formula  space group  theory  magnetic moment [μB per atom]
ZnCdK₄S₄  I4̄  r2SCAN+rVV10  0.0
Bi₃O₂Se₃  I4/mmm  r2SCAN+rVV10  0.0